Simulation summary

## rhombohedral perovskite AlLaO3, Sr–Ca defect pair (Sr_La–Ca_La)
DFT-HSE06 results
remark: shallow levels aren't counted
lower limit of the stable charge-state range: -2 e